Computed values

We ran r2SCAN+rVV10 on RbHC4O4Cl6 (C2/c) and found that its mean atomic volume is 18.0 Å³ per atom.
When Cs2 Na1 Pa3 S8 (R3m) is calculated with r2SCAN+rVV10, the mean atomic volume is 34.5 Å³ per atom.
We ran r2SCAN on TbHoN2 (R-3m) and found that its mean atomic volume is 14.6 Å³ per atom.
When MgRhSn (P4/nmm) is calculated with r2SCAN, the mean atomic volume is 19.5 Å³ per atom.
When La1 S3 Tb1 (Pnma) is calculated with r2SCAN, the mean atomic volume is 23.6 Å³ per atom.
We ran r2SCAN+rVV10 on Ag2 Ce1 Se4 Tl2 (C2/m) and found that its mean atomic volume is 26.3 Å³ per atom.
We ran r2SCAN on Pd2BiSb (P-6m2) and found that its mean atomic volume is 21.6 Å³ per atom.
We ran r2SCAN+rVV10 on Co2 Te3 V1 (P2_1/m) and found that its mean atomic volume is 22.6 Å³ per atom.
When Mg2 Pd9 Ti1 (P4/mmm) is calculated with r2SCAN, the mean atomic volume is 15.1 Å³ per atom.
When Sr2ZnSi (P21/m) is calculated with r2SCAN, the mean atomic volume is 29.5 Å³ per atom.
When Ca1 O7 Si2 Th1 (C2) is calculated with r2SCAN, the mean atomic volume is 13.8 Å³ per atom.
We ran r2SCAN+U+rVV10 on Cl9 K3 V2 (P6_3/mmc) and found that its mean atomic volume is 25.2 Å³ per atom.
When H7 Li3 Ni2 (I4/mmm) is calculated with r2SCAN, the mean atomic volume is 7.1 Å³ per atom.
We ran r2SCAN on Fe1 Mn3 P4 (Pm) and found that its mean atomic volume is 12.1 Å³ per atom.
When Ag2 Ga3 (Fdd2) is calculated with r2SCAN, the mean atomic volume is 18.0 Å³ per atom.
When Y8GaSe4S3 (R-3m) is calculated with r2SCAN, the mean atomic volume is 23.2 Å³ per atom.
We ran r2SCAN+U on Ca2YMoO6 (C2/m) and found that its mean atomic volume is 13.2 Å³ per atom.
When Ni1 Ru1 Y2 Zn1 (Imm2) is calculated with r2SCAN, the mean atomic volume is 19.1 Å³ per atom.
We ran r2SCAN+rVV10 on Ag1 Sn3 Te4 (P2/c) and found that its mean atomic volume is 29.4 Å³ per atom.
When Al2 Ba5 Sn5 (C2/m) is calculated with r2SCAN, the mean atomic volume is 36.8 Å³ per atom.
We ran r2SCAN on Cu1 Mn1 Ni1 Zn1 (F-43m) and found that its mean atomic volume is 12.3 Å³ per atom.
When Ba6 Br2 S3 Se1 (C2/m) is calculated with r2SCAN+rVV10, the mean atomic volume is 33.8 Å³ per atom.
When Al2 Au4 Y3 (Amm2) is calculated with r2SCAN, the mean atomic volume is 21.0 Å³ per atom.
When In2 La6 O1 (Fm-3m) is calculated with r2SCAN, the mean atomic volume is 30.1 Å³ per atom.